| Formula | Space group | Case | Theory | Longitudinal modulus used as AMSET input [GPa] |
|---|---|---|---|---|
| wurtzite cadmium selenide | P63mc, no. 186 | - | strained cells' stresses (r2SCAN+rVV10) | 73 |
| CdSnTe4Tl2 | I-42m, no. 121 | - | strained cells' stresses (r2SCAN+rVV10) | 46 |
| NaInO2 | R-3m | - | strained cells' stresses (r2SCAN) | 190 |
| InS4Sb | P2/m, no. 10 | - | strained cells' stresses (r2SCAN+rVV10) | 63 |
| AsSe2 | P21, no. 4 | - | strained cells' stresses (r2SCAN+rVV10) | 33 |
| CaSiSr | Pnma, no. 62 | - | strained cells' stresses (r2SCAN) | 71 |
| chalcopyrite AIS | - | - | strained cells' stresses (r2SCAN) | 79 |
| Ca3HgO4 | Pmmn, no. 59 | - | strained cells' stresses (r2SCAN) | 131 |
| Br2I2Nb | Immm, no. 71 | temperature: 900, carriers: holes, doping: 19 | strained cells' stresses (r2SCAN+rVV10) | 33 |
| Be3Se4Zn | P-43m, no. 215 | - | strained cells' stresses (r2SCAN+rVV10) | 141 |
| BrSe3Te2 | P-1, no. 2 | - | strained cells' stresses (r2SCAN+rVV10) | 29 |
| CaPo | Fm-3m | - | strained cells' stresses (r2SCAN) | 66 |
| GeMg2P4Sn | I-4, no. 82 | - | strained cells' stresses (r2SCAN) | 111 |
| RbBiS2 | R-3m | - | strained cells' stresses (r2SCAN+rVV10) | 78 |
| GeMg2P4Si | I-4, no. 82 | - | strained cells' stresses (r2SCAN) | 124 |
| Ba3BiN | P63/mmc, no. 194 | temperature: 600, bands: hse06, carriers: holes, doping: 19 | strained cells' stresses (r2SCAN) | 46 |
| Rb2Te3 | Pnma | - | strained cells' stresses (r2SCAN) | 23 |
| rock-salt CdS | Fm-3m | temperature: 600, bands: hse06, carriers: holes, doping: 21 | strained cells' stresses (r2SCAN+rVV10) | 140 |
| Zn2AsI | I-42d | - | strained cells' stresses (r2SCAN) | 64 |
| BrNbTe4 | C2/c, no. 15 | - | strained cells' stresses (r2SCAN+rVV10) | 39 |
| Ag2CsKTe2 | P-3m1, no. 164 | temperature: 300, bands: hse06, carriers: holes, doping: 19 | strained cells' stresses (r2SCAN+rVV10) | 50 |
| BaCu2GeS4 | P3121 | - | strained cells' stresses (r2SCAN) | 108 |
| wurtz-stannite Cu2MgSe4Si | - | temperature: 600, carriers: holes, doping: 19 | r2SCAN | 99 |
| CdCl4Cu2 | I-42m, no. 121 | temperature: 900, bands: hse06, carriers: electrons, doping: 19 | strained cells' stresses (r2SCAN) | 31 |
| chalcopyrite magnesium germanium arsenide | - | temperature: 900, carriers: electrons, doping: 19 | strained cells' stresses (r2SCAN+rVV10) | 100 |
| HgMgSSe | P3m1, no. 156 | temperature: 900, carriers: holes, doping: 19 | strained cells' stresses (r2SCAN+rVV10) | 76 |
| Bi2SrTe4 | R-3m, no. 166 | - | strained cells' stresses (r2SCAN) | 41 |
| AsBi2S2 | C2/m, no. 12 | temperature: 600, carriers: electrons, doping: 19 | strained cells' stresses (r2SCAN+rVV10) | 69 |
| Ge2S6Si | C2/c, no. 15 | - | strained cells' stresses (r2SCAN+rVV10) | 48 |
| BiSb3Te6 | Pm, no. 6 | - | strained cells' stresses (r2SCAN+rVV10) | 55 |
| GeMg4Si | R-3m, no. 166 | temperature: 300, bands: hse06, carriers: holes, doping: 19 | strained cells' stresses (r2SCAN+rVV10) | 125 |
| La2O5Sr2 | C2/c, no. 15 | temperature: 600, bands: hse06, carriers: electrons, doping: 19 | strained cells' stresses (r2SCAN) | 124 |